DFT results

When iridium diarsenide [Pa-3] is calculated with r2SCAN meta-GGA, the logarithmic average phonon frequency ω$_{log}$ is 12.6 meV, the r2SCAN London penetration depth λ$_{L}$ in the clean limit is 89 nm, the clean-limit coherence length (r2SCAN) is 6 nm, the relative width of the superconducting gap distribution on the Fermi surface (r2SCAN functional) is 12 % and the r2SCAN-calculated λ × mean-squared phonon energy is 487 meV².